Computed values

We ran DFT (PBEsol) on the (101̄0) surface of ZrIrAs (space group P6̄2m, hexagonal) (film thickness 22.7 Å) and found that its vacuum work function is 3.73 eV.
When the (100) surface of Sc₄AsS₃ (space group I4/mmm, tetragonal) (film thickness 13.1 Å) is calculated with DFT (r2SCAN), the vacuum work function is 3.00 eV.
We ran vdW-DF2 on the (11-20) surface of CaY2Te3 (space group P-3m1) (6.5 Å film) and found that its vacuum work function is 3.44 eV.
When the (112̄0) surface of CoCu₅Sn₆ (space group R3̄, rhombohedral) (film thickness 7.0 Å) is calculated with DFT (PBEsol), the vacuum work function is 4.26 eV.
When a (001) film of ReTe₂ (rhenium ditelluride) (roughly 13 angstroms thick) is calculated with r2SCAN+rVV10, the vacuum work function is 4.75 eV.
We ran TM on a (110) film of FePd₂Zn (≈8 Å thick, Zn → In substitution at the outermost Zn sites) and found that its vacuum work function is 4.48 eV.
We ran optB88-vdW on a (100) film of Ca2MgPt2 (about 9 Å thick, with Cd for the outermost Ca) and found that its vacuum work function is 3.69 eV.
When the (100) surface of SrRuGe₃ (space group I4mm, tetragonal) (film thickness 13.3 Å) is calculated with WC, the vacuum work function is 3.80 eV.
We ran DFT (PBEsol) on a (010) film of ScHfAu₄ (~9 Å thick ({100} of the parent tetragonal lattice), outermost Au replaced by Ag) and found that its vacuum work function is 3.90 eV.
When the (100) surface of BaEu₂NiO₅ (space group Immm, orthorhombic) (film thickness 7.5 Å) is calculated with DFT (r2SCAN), the vacuum work function is 3.12 eV.
When the (010) surface of Sr₃In₄Al₂ (space group C2/m, monoclinic) (film thickness 9.7 Å) is calculated with hybrid DFT (HSE06), the vacuum work function is 3.62 eV.
When a (10-11) film of Ti₄Mo₃ (film thickness ~11 Å, {433}-oriented with respect to the parent cubic axes, Nb in place of the outermost Ti) is calculated with DFT (PBEsol), the vacuum work function is 3.51 eV.